First-principles data

Formula & Symmetry & Case & Functional & Result \\
\hline
ordered MgTe₀.₅Se₀.₅ & P-6m2 & - & revTPSS & electron band mass 0.33 m0 \\
VTe2 & - & sheet & HSE06 hybrid DFT & IP 5.28 eV \\